{"compound": "α-cristobalite SiO2(101) with 4.9 F per nm²", "system": "ligand transfer F* + NbCl5 → Cl* + NbFCl4, which hands Cl to a top Si atom (originally bonded to 3 O and 1 F), 1.63 nm² cell", "method": "rev-vdW-DF2//r²SCAN+rVV10", "remark": "not checked against measurements", "binding energy of the reactant on the surface before reaction (negative if bound) [eV]": -0.34, "overall reaction energy, separated reactants to separated products [eV]": 0.26, "ΔE_rxn (separated reactants → adsorbed products, before desorption) [eV]": -0.06, "energy change on desorption of the gaseous product [eV]": 0.33}
{"compound": "Si(100)-(2×1):OH,H (1 OH + 1 H per dimer, all OH on one side of the row)", "system": "reaction O-H* + SiCl4 → O-SiCl3* + HCl (first ligand exchange), slab area 1.18 nm² per cell", "method": "HSE06-D3(BJ)//r²SCAN+rVV10 with a ωB97M-V cluster correction", "remark": "not checked against measurements", "reactant E_ad (negative for exothermic adsorption) [eV]": -0.43, "overall reaction energy ΔE (isolated reactants → isolated products) [eV]": -0.69, "energy of the adsorbed products relative to the separated reactants, prior to desorption [eV]": -0.87, "energy required to desorb the gaseous product [eV]": 0.18}
{"compound": "Si0.5Ge0.5(100)(2×1) with two F per dimer (one on each atom)", "system": "etch step (*Ge)(*GeF)(*Si)SiF + HF(g) → (*GeF)(*Si)SiF2 + *GeH (HF breaking the Si-Ge back bond), Si site with initial bond lengths Si–F 1.59 Å, Si–Si 2.35 Å, Si–Ge 2.39 and 2.47 Å, cleavage of the 2.39 Å bond, 1.22 nm² surface cell", "method": "rev-vdW-DF2//r²SCAN+rVV10", "remark": "not checked against measurements; one random arrangement of the alloy", "initial-state adsorption energy E_ad (negative for binding) [eV]": -0.49, "product energy minus the sum of the isolated reactant energies [eV]": -0.48}